Computed values

* Ba2F2BrI (space group P4mm): r2SCAN meta-GGA calculated widest DOS gap near the Fermi level E_F 4.900 eV, calculated highest occupied to lowest unoccupied eigenvalue gap 4.900 eV